{"formula": "In5NP2As2(11-20)", "sg": "No. 160", "case": "t_film = 8.3 Å", "xc": "PBE", "calculated band gap [eV]": 0.7}
{"formula": "Al(311)", "case": "t_film = 8.5 Å", "xc": "r²SCAN+D3(BJ)", "remark": "doubtful: it includes the strain energy of another functional's geometry", "E_surf [J m⁻²]": 1.4, "expt.": "Al (Fm-3m): mean surface energy 1.08 J/m² (at the melting point)"}
{"formula": "SnSi2Ge3(11-20)", "sg": "No. 156", "case": "6.1 Å thick hydrogen-passivated film", "xc": "r2SCAN", "film thickness t between the outermost non-hydrogen atom centers [Å]": 4.329, "smallest separation between two non-hydrogen atoms [Å]": 2.386}
{"formula": "In3AlGa2S6", "case": "two-dimensional crystal", "xc": "PBEsol", "remark": "doubtful", "ionization potential [eV]": 6.6}